Calculated properties

HSE06@PBE predicts that the (112̄0) surface of CsLiS (space group No. 194) (8.5 Å film) has a calculated band gap of 3.00 eV.